## MoRuCoSi3 (space group Pmm2)
vdW-DF-cx results
DOS within ~0.2 eV of EF: 0.477 states/eV per atom

## Co6Ag (space group C2/m), in the unit cell of Co6Cu
r²SCAN results
mean distance to the closest neighbouring atom: 2.397 Å
mean distance between the silver site and the 12 closest atoms: 2.560 Å